Calculated properties

Crystal; Symmetry; System; Theory; Average distance from each atom to its closest neighbor [angstrom]; Slab thickness d between the centres of the outermost atoms [angstrom]; Minimum distance between any two atoms [angstrom]
RuCoAl2 (110) surface; P4/mmm, No. 123; 4.1 Å film; PBEsol; 2.428; 2.214; 2.398